| formula | system | method | remark | C_Q (e²qQ/h) of ¹⁷O [MHz] |
|---|---|---|---|---|
| amorphous InGaZnO4 of low density (4.75 g/cm³) | O atom (bonded to 2 In and 1 Ga; 2.93 Å from the defect) at interstitial H (charge -1; as H on metal; nearest metals Zn at 1.7 Å, In at 1.9 Å, In at 3.4 Å, Zn at 3.5 Å and Ga at 3.5 Å) | LAK on r²SCAN geometries | such values missed their lab check; a learned potential made the glass; usually not the lowest form at this charge; includes a lasting rearrangement of the glass | 5.01 |